[r2SCAN] TaN (tantalum nitride) (space group P-62m, no. 189), Si diffusing by the vacancy mechanism, substitutional on the Ta site, paired with V_Ta (remark: not checked against measurements; may not be converged with the cell's size): solute–vacancy binding energy (positive = attractive) = -0.02 eV
[RPBE on r²SCAN geometries] TiRu (space group Pm-3m, no. 221), Rh diffusing by the vacancy mechanism, starting from an Rh_Ti–V_Ti pair, whose minimum-energy arrangement puts Rh on the Ru sublattice (remark: not checked against measurements; the host rearranges differently round the pair and the lone vacancy): solute–vacancy binding energy (positive = attractive) = 0.01 eV
[optB86b-vdW on r²SCAN geometries] OsAl (space group Pm-3m), Y migration by the vacancy mechanism, on Al's site, paired with a vacancy of Al (remark: not checked against measurements; in the lowest pair an atom of Os has filled the Al vacancy and left its own site empty): solute–vacancy binding energy (positive = attractive) = 0.63 eV
[PBEsol on r²SCAN geometries] TiSi (titanium monosilicide) (space group Pnma, no. 62), Cr diffusing by the vacancy mechanism, on the Ti site, paired with a V_Ti, axes b < c < a (remark: not checked against measurements): solute–vacancy binding energy (positive = attractive) = 0.28 eV
[optB86b-vdW on r²SCAN geometries] AuAl2 (space group Fm-3m), Mo migration by the vacancy mechanism, on Al's site, paired with a vacancy of Al (remark: not checked against measurements; may not be converged with the cell's size; a moment differs between the k-meshes): solute–vacancy binding energy (positive = attractive) = 1.23 eV